DFT results

We ran r²SCAN+rVV10 on Cd-for-Al substitution at the (11-20) 180° domain wall of wurtzite-structure AlN (wall: armchair IDB, defect charge: -1, wall area per defect: 107 Å²) (remark: not checked against measurements; uncorrected for its images' field, which can attract the wall) and found that its defect–domain-wall binding energy (positive = attractive) is 0.031 eV and its absolute difference in defect energy between the two domains is 0.000 eV. When N in place of O at the 180° domain wall on (010) in polar orthorhombic (Pca21) Hf0.5Zr0.5O2 (with the tetragonal pattern kept and the polar layers in register, cations ordered in planes that alternate along c, at -1% biaxial strain across the polar axis, charge -1, defect at (0.25, 0.75, 0.25) of the non-polar parent's cell, 3-fold O site, one defect per 53 Å² of wall) is calculated with PBEsol on r²SCAN+rVV10 geometries (remark: not checked against measurements; the wall slides freely from some places; the wall is held partway through a step, so it depends on the defects' spacing; uncorrected for its images' field, which can attract the wall), the defect–domain-wall binding energy (positive = attractive) is 0.383 eV.